First-principles data

We ran PET-OMat-S (machine-learned potential) on the neutral aluminum vacancy (V_Al) in tetragonal Al4NiCoRh2 in P4/mmm (supercell size: 32 atoms, reference: pure elements) and found that its formation energy E_f is 2.18 eV.